First-principles data

Calculations on Ag2CdSiTeSe3 (Cm) with r²SCAN + SOC (remark: The undoped crystal's own electrons and holes change the coefficient by 10 μV/K or more up to 10¹⁸ per cm³ at 600 K and up to 10¹⁹ at 900 K, and the second set's often at heavier doping and lower temperature too. Those values, of which some even have their sign reversed, hang on the gap, and on giving electrons and holes the same relaxation time. r2SCAN usually makes a gap too narrow. HSE06 gives these bands a gap of 1.20 eV) yield an intrinsic conductivity normalised by the scattering time τ along the axis of highest σ at 600 K of 0.0095 ×10¹⁸ per Ω m s, an intrinsic conductivity normalised by the scattering time τ along the axis of highest σ at 900 K of 0.15 ×10¹⁸ per Ω m s, a σ2/τ (undoped, 600 K) of 0.0071 ×10¹⁸ per Ω m s, a σ2/τ (undoped, 900 K) of 0.11 ×10¹⁸ per Ω m s, an undoped electrical conductivity normalised by relaxation time τ (third principal axis, 600 K) of 0.0064 ×10¹⁸ per Ω m s and an undoped electrical conductivity normalised by relaxation time τ (third principal axis, 900 K) of 0.10 ×10¹⁸ per Ω m s.